At the LDA level, IrTaSi2 (100) (space group Pmn21, No. 31) (8.3 Å film) shows a N(E) within ~0.2 eV of EF of 0.574 states/eV per atom.

According to PET-OMat-S (machine-learned potential), an As substitutional on Ge in SiGe (space group Imm2, No. 44) (under -1% of biaxial strain in the (001) plane ({100} on the underlying tetragonal axes), 1 in 16) has a substitution energy of 0.19 eV.

At the PBE level, Ti6ZrHfO16 (space group P1, No. 1) shows a mass density of 4.536 g cm⁻³, a lattice parameter a of 5.673 Å, a cell length b of 7.744 Å, a c-axis lattice parameter of 7.893 Å, an average distance from Hf to its 6 nearest neighbors of 2.070 Å and an average distance from Zr to its 6 nearest neighbors of 2.080 Å.

At the PBE level, InGaAsBi (space group R3m) shows a bulk elastic modulus of 42 GPa.